{"compound": "CuMn2Ti3(PO4)6", "space_group": "P1", "method": "r2SCAN+U", "conduction-band density-of-states effective mass [mₑ]": 7.4, "conduction band effective density of states Nc at 300 K [cm^-3]": 5.1e+20, "E(next same-spin CB) − E(lowest CB) [eV]": 0.44, "energy distance to the bottom of the conduction band of opposite spin [eV]": 0.48, "mh* [mₑ]": 49, "m*_DOS,h [mₑ]": 11}
{"compound": "NaGaUO5", "space_group": "C2/c", "method": "DFT (r2SCAN)", "conduction-band density-of-states effective mass [mₑ]": 47, "conduction band effective density of states Nc at 300 K [cm^-3]": 8.1e+21, "gap to the next-higher conduction band [eV]": 0.00, "mh* [mₑ]": 2.4, "m*_DOS,h [mₑ]": 2.6, "effective density of states at the valence band edge at 300 K [cm^-3]": 1.1e+20}
{"compound": "Ca2CoO4", "space_group": "P21/c", "method": "r2SCAN+U", "conduction-band density-of-states effective mass [mₑ]": 19, "conduction band effective density of states Nc at 300 K [cm^-3]": 2.1e+21, "E(next same-spin CB) − E(lowest CB) [eV]": 0.00, "mh* [mₑ]": 10, "m*_DOS,h [mₑ]": 8.5, "effective density of states at the valence band edge at 300 K [cm^-3]": 6.2e+20}
{"compound": "K2BaCd2H8", "space_group": "R-3m", "method": "DFT (r2SCAN)", "conduction-band density-of-states effective mass [mₑ]": 1.8, "conduction band effective density of states Nc at 300 K [cm^-3]": 6e+19, "gap to the next-higher conduction band [eV]": 0.00, "mh* [mₑ]": 2.0, "m*_DOS,h [mₑ]": 8.3, "effective density of states at the valence band edge at 300 K [cm^-3]": 6e+20}
{"compound": "RbCu2HfCl8", "space_group": "P-1", "method": "r2SCAN+rVV10", "conduction-band density-of-states effective mass [mₑ]": 9.6, "conduction band effective density of states Nc at 300 K [cm^-3]": 7.5e+20, "E(next same-spin CB) − E(lowest CB) [eV]": 2.29, "mh* [mₑ]": 27, "m*_DOS,h [mₑ]": 13, "effective density of states at the valence band edge at 300 K [cm^-3]": 1.1e+21}
{"compound": "SrU2S6", "space_group": "P-31m", "method": "r2SCAN+rVV10", "conduction-band density-of-states effective mass [mₑ]": 19, "conduction band effective density of states Nc at 300 K [cm^-3]": 2e+21, "E(next same-spin CB) − E(lowest CB) [eV]": 0.00, "m*_DOS,h [mₑ]": 29, "effective density of states at the valence band edge at 300 K [cm^-3]": 4e+21, "separation of the two highest valence bands in the VBM spin channel [eV]": 0.00}
{"compound": "NiCr3P6Te2O24", "space_group": "P1", "method": "r2SCAN+U", "conduction-band density-of-states effective mass [mₑ]": 14, "conduction band effective density of states Nc at 300 K [cm^-3]": 1.4e+21, "E(next same-spin CB) − E(lowest CB) [eV]": 0.56, "energy distance to the bottom of the conduction band of opposite spin [eV]": 0.28, "mh* [mₑ]": 28, "m*_DOS,h [mₑ]": 7.6}
{"compound": "C4H2O4N2", "space_group": "P21/c", "method": "r2SCAN+rVV10", "conduction-band density-of-states effective mass [mₑ]": 3.4, "conduction band effective density of states Nc at 300 K [cm^-3]": 1.6e+20, "gap to the next-higher conduction band [eV]": 0.08, "mh* [mₑ]": 4.7, "m*_DOS,h [mₑ]": 8.8, "effective density of states at the valence band edge at 300 K [cm^-3]": 6.5e+20}
{"compound": "Cs2AgVBr6", "space_group": "Fm-3m", "method": "r2SCAN+U+rVV10", "conduction-band density-of-states effective mass [mₑ]": 12, "conduction band effective density of states Nc at 300 K [cm^-3]": 1e+21, "E(next same-spin CB) − E(lowest CB) [eV]": 0.59, "mh* [mₑ]": 3.1, "m*_DOS,h [mₑ]": 11, "effective density of states at the valence band edge at 300 K [cm^-3]": 8.6e+20}
{"compound": "Cs2LiScCl6", "space_group": "R-3m", "method": "r2SCAN+rVV10", "conduction-band density-of-states effective mass [mₑ]": 7.8, "conduction band effective density of states Nc at 300 K [cm^-3]": 5.5e+20, "gap to the next-higher conduction band [eV]": 0.00, "mh* [mₑ]": 3.3, "m*_DOS,h [mₑ]": 2.5, "effective density of states at the valence band edge at 300 K [cm^-3]": 1e+20}
{"compound": "CaV5O7", "space_group": "P21/m", "method": "r2SCAN+U", "conduction-band density-of-states effective mass [mₑ]": 5.1, "conduction band effective density of states Nc at 300 K [cm^-3]": 2.9e+20, "E(next same-spin CB) − E(lowest CB) [eV]": 0.00, "mh* [mₑ]": 13, "m*_DOS,h [mₑ]": 15, "effective density of states at the valence band edge at 300 K [cm^-3]": 1.5e+21}
{"compound": "AgGeF5", "space_group": "C2/c", "method": "DFT (r2SCAN)", "conduction-band density-of-states effective mass [mₑ]": 0.53, "conduction band effective density of states Nc at 300 K [cm^-3]": 9.7e+18, "gap to the next-higher conduction band [eV]": 3.24, "mh* [mₑ]": 50, "m*_DOS,h [mₑ]": 38, "effective density of states at the valence band edge at 300 K [cm^-3]": 6e+21}